Calculated properties

NO on hydroxyl-covered monoclinic HfO2 (-111) with μ1-OH, bridging OH and H2O densities of 2.3, 2.3 and 2.3 nm⁻², respectively, molecular adsorption, coverage 0.76 nm⁻² by RPBE-D3//r2SCAN+rVV10 (remark: not checked against measurements) → binding energy to the surface (negative if bound) -0.33 eV
amorphous In-Ga-Zn oxide (In:Ga:Zn = 1:3:6), Zn atom (bonded to 4 O at 1.91 to 2.10 Å), defect-free, quenched sample 7 by r2SCAN meta-GGA (remark: such values missed their lab check; a learned potential made the glass) → ⁶⁷Zn C_Q 25.2 MHz, η (EFG) 0.41
tetragonal zirconium orthosilicate (I4_1/amd), La_Zr, each chemical potential set to the energy per atom of the pure element by rev-vdW-DF2 with HSE06 band edges (remark: not checked against measurements) → defect formation enthalpy with the Fermi energy at midgap 1.85 eV, stable charge state q at midgap EF -1 e
the reaction CHCHCHCCHCH* → CHCHCCHCHC* + H* on Rh(100) by harmonic transition-state theory on RPBE//rev-vdW-DF2 → log10 of the forward rate coefficient in s⁻¹ at 200 °C 7.8, log10 of the forward rate coefficient in s⁻¹ at 300 °C 8.8, log10 of the forward rate coefficient in s⁻¹ at 400 °C 9.5, log10 of the reverse rate coefficient in s⁻¹ per surface site at 300 °C, for unit coverages of the reacting species 6.5
beta-gallia (C2/m), Os_Ga, charge +1, spin 1, on the Ga site with 6 O at a mean 2.00 Å, about Cs symmetry, nucleus: Ga with 4 O at 1.82 to 1.88 Å, 3.38 Å from the atom with the most spin, mean of 2 alike by DD-PBE0 on HSE06 geometries (remark: the isotropic part lacks core polarization) → gallium-69 contact hyperfine constant 18.0 MHz, axial hyperfine coupling constant b of ⁶⁹Ga (with A∥ = a + 2b) 1.75 MHz
α-quartz SiO2(10-10) with 7.6 × 10¹⁴ vicinal silanols cm⁻², etch step (*O)Si(OH)3 + H2O(g) → *OH + Si(OH)4(g) (H2O breaking the last Si-O back bond, with a neighbouring group of the surface as the proton's relay; once the site has reacted with 2 H2O), 1.31 nm² surface cell by HSE06-D3(BJ)//r2SCAN+rVV10 with a CCSD(T) cluster correction (remark: r2SCAN+rVV10 missed its lab check on barriers) → E(TS) − E(adsorbed reactants) 2.14 eV, transition-state energy relative to the separated reactants 1.40 eV, reverse barrier from the adsorbed products 1.61 eV
amorphous GaZnO_x (Ga/Zn = 1/1), O atom (neighbours Ga at 1.84 Å (which has 4 O), Ga at 1.96 Å (5 O), Zn at 2.02 Å (4 O); 1.92 Å from the defect) at an O vacancy (charge +2; the missing O was bonded to 2 Ga and 1 Zn; nearest metals Ga at 1.9 Å, Ga at 2.0 Å, Zn at 2.2 Å, Zn at 3.1 Å and Ga at 3.2 Å), 1 eV line broadening, absolute energy scale set by the measured peak of ZnO by r2SCAN with a full core hole (remark: such values missed their lab check; a learned potential made the glass) → E_onset (O K-edge, σ = 0.25 Mb) 532.16 eV, intensity-weighted mean energy of the O K-edge absorption (528–548 eV) 538.57 eV, location of the 1st of 2 maxima in the O K-edge absorption cross-section 535.1 eV, photon energy of O K-edge absorption peak 2 of 2 546.1 eV
elementary step HCOOH* → CHOH* + O* on the Ru(0001) surface precovered by 1.3 chd nm⁻², 1.59 nm² cell, chd: 1,3-cyclohexadiene by r2SCAN+rVV10//rev-vdW-DF2 (remark: the same calculation in rev-vdW-DF2 missed its lab check on clean surfaces' barriers; an adsorbed state may be short-lived; the search may have missed a lower arrangement of the layer) → reverse barrier referenced to the products adsorbed separately 1.48 eV
hexagonal pentatitanium trisilicide (P6_3/mcm), vacancy-mediated Sb diffusion, starting from Sb_Ti + V_Ti, lowest-energy pair with Sb moved to the Si site by RPBE on r2SCAN geometries (remark: not checked against measurements; the host rearranges differently round the pair and the lone vacancy) → Eb(solute–vacancy), with Eb > 0 for attraction 0.40 eV
vapor-phase conversion of MoH2Cl2 and SiH4 into MoH3Cl and SiH3Cl by exchange of ligands by ωB97M-V//ωB97X-D3(BJ) (remark: not checked against measurements) → ΔH of reaction at 298 K 62.2 kJ/mol, Gibbs free energy change for the reaction at 100 °C and 1 bar 59.8 kJ/mol, Gibbs free energy change for the reaction at 200 °C and 1 bar 59.0 kJ/mol, Gibbs free energy change for the reaction at 300 °C and 1 bar 58.1 kJ/mol, Gibbs free energy change for the reaction at 400 °C and 1 bar 57.1 kJ/mol
clean Ta(110), ordered monolayer of the carboxylic acid C7HF5O2 (R-COOH → RCOO* + ½ H2, R = pentafluorophenyl), 3.26 molecules/nm², 2 per cell by rev-vdW-DF2 (remark: this kind of calculation missed its lab check; a carboxylate has bent over, and binds through its carbon too) → ML thickness (top atom of uncoated substrate to top atom of film, leaving out H) 6.9 Å
TiO2/ZrO2 superlattice (anatase structure, (001) orientation), 2/1 cation-layer repeat, stress σ = 0, SG C2/c, ideal anatase axes, a ≤ b by r2SCAN+rVV10 (remark: not checked against measurements) → lattice parameter a 3.868 Å, unit cell parameter b 3.868 Å, c-axis lattice constant 9.889 Å, unit-cell volume per formula unit (V/Z) 36.99 Å^3, largest deviation of α, β or γ from 90° 0.2 °